crystal; symmetry; functional; result
AgAuNb₂Se₄; P-3m1; DFT-r2SCAN; density of states at the Fermi level with spin-orbit coupling 0.13 per eV per atom
Ag₃IrI₂Cl₆; C2/m; r2SCAN+rVV10; density of states at the Fermi level with spin-orbit coupling 0.70 per eV per atom
Li₃Mn₂HfSe₆; C2/m; DFT-r2SCAN; density of states at the Fermi level with spin-orbit coupling 0.33 per eV per atom
Na4InNp3N8; C2/m; DFT-r2SCAN; density of states at the Fermi level with spin-orbit coupling 0.06 per eV per atom
FePd₂Pt₉; P4/mmm; DFT-r2SCAN; density of states at the Fermi level with spin-orbit coupling 1.14 per eV per atom
La₂NiBi; Pnma; r2SCAN+rVV10; density of states at the Fermi level with spin-orbit coupling 0.22 per eV per atom
RhAu₂Zn₄; I4/mmm; DFT-r2SCAN; density of states at the Fermi level with spin-orbit coupling 0.38 per eV per atom
SrPdBi; P-6m2; r2SCAN+rVV10; density of states at the Fermi level with spin-orbit coupling 0.38 per eV per atom
Sr₂NiPtN; P4/mmm; DFT-r2SCAN; density of states at the Fermi level with spin-orbit coupling 0.34 per eV per atom
La2Ir3GaSi4; P-4m2; DFT-r2SCAN; density of states at the Fermi level with spin-orbit coupling 0.55 per eV per atom
Y₃CuAu₂; P-3m1; DFT-r2SCAN; density of states at the Fermi level with spin-orbit coupling 0.47 per eV per atom
TiRhPtAl; I-4m2; DFT-r2SCAN; "density of states at the Fermi level with spin-orbit coupling 0.22 per eV per atom; cohesive energy with SOC 5.72 eV per atom"
Ba₃AlSn₂; Pnma; DFT-r2SCAN; density of states at the Fermi level with spin-orbit coupling 0.19 per eV per atom
Ca₂Pt₃Sb; R-3m; DFT-r2SCAN; density of states at the Fermi level with spin-orbit coupling 0.37 per eV per atom
CaAu₄Sn₁₂; Im-3; DFT-r2SCAN; density of states at the Fermi level with spin-orbit coupling 0.37 per eV per atom
CoIrPd; Pmmn; DFT-r2SCAN; density of states at the Fermi level with spin-orbit coupling 0.97 per eV per atom
TiTa₂Ru₃; P4/mmm; DFT-r2SCAN; "density of states at the Fermi level with spin-orbit coupling 0.81 per eV per atom; cohesive energy with SOC 6.85 eV per atom"
Nb₄SnB₂As; P-6m2; DFT-r2SCAN; density of states at the Fermi level with spin-orbit coupling 0.37 per eV per atom
Ag₂InSiTe₄; Fmm2; r2SCAN+rVV10; density of states at the Fermi level with spin-orbit coupling 0.19 per eV per atom
Ag₂MgSbSe₄; I-4; r2SCAN+rVV10; density of states at the Fermi level with spin-orbit coupling 0.47 per eV per atom
Ni₂RuIr; I-4m2; DFT-r2SCAN; "density of states at the Fermi level with spin-orbit coupling 0.88 per eV per atom; cohesive energy with SOC 5.40 eV per atom"
MnPtGe; Pnma; DFT-r2SCAN; density of states at the Fermi level with spin-orbit coupling 0.30 per eV per atom
Ag₃AuSn₆; P2₁/c; DFT-r2SCAN; density of states at the Fermi level with spin-orbit coupling 0.42 per eV per atom
Sr₂Rh₄Ga₃Sn; P-4m2; DFT-r2SCAN; density of states at the Fermi level with spin-orbit coupling 0.50 per eV per atom
HfTiMnFe; F-43m; DFT-r2SCAN; "density of states at the Fermi level with spin-orbit coupling 0.97 per eV per atom; cohesive energy with SOC 4.72 eV per atom"
CaAu₂In; Fm-3m; DFT-r2SCAN; density of states at the Fermi level with spin-orbit coupling 0.36 per eV per atom
La3Cu2Au3; Cmcm; DFT-r2SCAN; density of states at the Fermi level with spin-orbit coupling 0.71 per eV per atom
VAgAu₂; P4/mmm; DFT-r2SCAN; density of states at the Fermi level with spin-orbit coupling 0.42 per eV per atom
Mg₆Pd₂Sn; Immm; DFT-r2SCAN; density of states at the Fermi level with spin-orbit coupling 0.37 per eV per atom
TaNb3Ga2; Cmmm; DFT-r2SCAN; density of states at the Fermi level with spin-orbit coupling 0.53 per eV per atom
CsCuPuCl₆; C2; r2SCAN+rVV10; density of states at the Fermi level with spin-orbit coupling 0.70 per eV per atom
TiTaN; Pnma; DFT-r2SCAN; "density of states at the Fermi level with spin-orbit coupling 0.28 per eV per atom; cohesive energy with SOC 6.90 eV per atom"